DFT results

## monoclinic Ga5AlN3Sb3(010) slab [Cm], 16.7 Å film
hybrid DFT (HSE06) results
mean NN distance: 2.107 angstrom
film thickness measured between the outermost atomic centers: 16.37 angstrom
smallest interatomic separation: 1.853 angstrom

## tetragonal La3GeN(100) slab [P4/mbm], 7.0 Å film
DFT (r2SCAN) results
mean NN distance: 2.547 angstrom
film thickness measured between the outermost atomic centers: 6.143 angstrom
smallest interatomic separation: 2.231 angstrom

## RhNi3 [P63/mmc], (0001) surface, 6.1 Å film
DFT (r2SCAN) results
mean NN distance: 2.503 angstrom
film thickness measured between the outermost atomic centers: 4.065 angstrom
smallest interatomic separation: 2.500 angstrom

## Zr2N2O [I4/mmm], (101) surface, 11.3 Å film
hybrid DFT (HSE06) results
mean NN distance: 2.015 angstrom
film thickness measured between the outermost atomic centers: 9.329 angstrom
smallest interatomic separation: 1.953 angstrom

## tetragonal MnFe2Ni3(100) slab [P4/nmm], 7.0 Å film
DFT (PBEsol) results
mean NN distance: 2.444 angstrom
film thickness measured between the outermost atomic centers: 5.756 angstrom
smallest interatomic separation: 2.409 angstrom

## platinum digermanide, film, in (110) orientation,, about 11 Å thick, with Ni for the outermost Pt
DFT (PBEsol) results
mean NN distance: 2.446 angstrom
z_max − z_min of the atomic positions: 8.229 angstrom
nearest-neighbour separation between a substitutional atom and the host film: 2.311 angstrom

## SrScHfPt2 [I-4m2], (100) surface, 6.8 Å film
DFT (r2SCAN) results
mean NN distance: 2.761 angstrom
film thickness measured between the outermost atomic centers: 4.557 angstrom
smallest interatomic separation: 2.544 angstrom

## tetragonal Zr4NiP(101) slab [P4/mcc], 6.1 Å film
DFT (r2SCAN) results
mean NN distance: 2.626 angstrom
film thickness measured between the outermost atomic centers: 4.623 angstrom
smallest interatomic separation: 2.559 angstrom

## rhombohedral SrIn2SnO6(11-20) slab [R-3], 11.1 Å film
hybrid DFT (HSE06) results
mean NN distance: 2.108 angstrom
film thickness measured between the outermost atomic centers: 10.16 angstrom
smallest interatomic separation: 1.962 angstrom

## hexagonal BaAgSi(11-20) slab [P63/mmc], 6.6 Å film
DFT (r2SCAN) results
mean NN distance: 2.770 angstrom
film thickness measured between the outermost atomic centers: 4.441 angstrom
smallest interatomic separation: 2.416 angstrom

## Zr4SiC2P [P-6m2], (11-20) surface, 6.7 Å film
DFT (r2SCAN) results
mean NN distance: 2.254 angstrom
film thickness measured between the outermost atomic centers: 5.615 angstrom
smallest interatomic separation: 2.139 angstrom

## monoclinic MgGa2GeO6(010) slab [C2/c], 10.4 Å film
hybrid DFT (HSE06) results
mean NN distance: 1.809 angstrom
film thickness measured between the outermost atomic centers: 10.37 angstrom
smallest interatomic separation: 1.681 angstrom

## tetragonal In4GaAsSb4(100) slab [I-4m2], 9.0 Å film
DFT (r2SCAN) results
mean NN distance: 2.723 angstrom
film thickness measured between the outermost atomic centers: 7.848 angstrom
smallest interatomic separation: 2.617 angstrom

## tetragonal Mg2Y(001) slab [I41/amd], 13.8 Å film
DFT (r2SCAN) results
mean NN distance: 3.175 angstrom
film thickness measured between the outermost atomic centers: 11.40 angstrom
smallest interatomic separation: 3.089 angstrom

## hexagonal iron diboride(10-10) slab [P63/mmc], 7.2 Å film
DFT (PBEsol) results
mean NN distance: 1.817 angstrom
film thickness measured between the outermost atomic centers: 5.336 angstrom
smallest interatomic separation: 1.701 angstrom

## triclinic NbSe2Cl2 [P-1], 2D slab, 1 layer
HSE06+D3 results
mean NN distance: 2.457 angstrom
z_max − z_min of the atomic positions: 4.336 angstrom
cell length a: 6.323 angstrom
lattice constant b: 11.36 angstrom

## cadmium(II) oxide, film, in (10-10) orientation,, about 13 Å thick, with Te for the outermost O
DFT (PBEsol) results
mean NN distance: 2.233 angstrom
z_max − z_min of the atomic positions: 12.71 angstrom
nearest-neighbour separation between a substitutional atom and the host film: 2.759 angstrom

## MgNbCo2 [Fm-3m], (110) surface, 8.4 Å film
DFT (r2SCAN) results
mean NN distance: 2.511 angstrom
film thickness measured between the outermost atomic centers: 6.884 angstrom
smallest interatomic separation: 2.449 angstrom

## hexagonal NbRuGe(11-20) slab [P-6m2], 10.6 Å film
DFT (r2SCAN) results
mean NN distance: 2.559 angstrom
film thickness measured between the outermost atomic centers: 8.982 angstrom
smallest interatomic separation: 2.409 angstrom

## TaCu5, film, in (101) orientation,, about 10 Å thick ({301} on the underlying tetragonal axes), with Rh for the outermost Cu
DFT (PBEsol) results
mean NN distance: 2.491 angstrom
z_max − z_min of the atomic positions: 10.14 angstrom
nearest-neighbour separation between a substitutional atom and the host film: 2.469 angstrom

## monoclinic MgPb6S7(001) slab [C2/m], 9.1 Å film
hybrid DFT (HSE06) results
mean NN distance: 2.664 angstrom
film thickness measured between the outermost atomic centers: 7.522 angstrom
smallest interatomic separation: 2.571 angstrom

## CoSn4 [Ccce], (010) surface, 5.7 Å film
DFT (PBEsol) results
mean NN distance: 2.644 angstrom
film thickness measured between the outermost atomic centers: 2.781 angstrom
smallest interatomic separation: 2.644 angstrom

## rhombohedral SrCdAsI [R-3m], 2D slab, 1 layer
HSE06+D3 results
mean NN distance: 2.982 angstrom
z_max − z_min of the atomic positions: 11.24 angstrom
cell length a: 4.514 angstrom

## orthorhombic In2SnO5(001) slab [Cmcm], 15.7 Å film
hybrid DFT (HSE06) results
mean NN distance: 2.049 angstrom
film thickness measured between the outermost atomic centers: 13.77 angstrom
smallest interatomic separation: 1.951 angstrom